DFT results

Compound & Space group & Case & Theory & Result & expt. \\
\hline
In & Im$\bar{3}$m, no. 229 & - & DFT-PBE & Young's modulus (Voigt–Reuss–Hill average) 8.44 GPa; ν$_{H}$ 0.457 & In (I4/mmm): Young's modulus = 10.8 GPa (in tension), Poisson's ratio = 0.4498 (293 K) \\
SnSiO4 & Cmmm & +1% biaxial strain in the (010) plane & DFT (LDA) & computed E$_{gap}$ 1.38 eV & - \\
ordered NbS$_{1.5}$Se$_{0.5}$ & P3m1, no. 156 & - & PBE+D3(BJ) & atomic volume 19.3 Å3/atom & - \\
Ga2Al2P3As & Amm2 & +5.4% shear strain between [001] and [010] & GW (G0W0@PBE) & computed E$_{gap}$ 1.70 eV & - \\
Mo3ReS4Se4 & Pm & (001) plane strained biaxially by +2.4%, remaining dimensions unchanged & DFT (LDA) & average DOS within approximately ±0.4 eV of the Fermi level 0.288 states/eV per atom & - \\
NbPBr & P$\bar{6}$m2, no. 187 & - & PBE+D3(BJ) & formation energy from the elements -0.50 eV/atom & - \\
ordered W$_{0.5}$Mo$_{0.5}$Se$_{0.25}$Te$_{1.75}$ & Pm, no. 6 & -1.5% uniaxial strain along [010], other dimensions held & rev-vdW-DF2 & E$_{strained}$ − E$_{unstrained}$ 2.556 meV per atom; uniaxial stress (tension positive) -2.164 GPa & - \\
ordered GaP$_{0.5}$As$_{0.25}$Sb$_{0.25}$ & I$\bar{4}$, no. 82 & +0.8% biaxial strain in the (110) plane & DFT-PBE & computed E$_{gap}$ 0.72 eV & - \\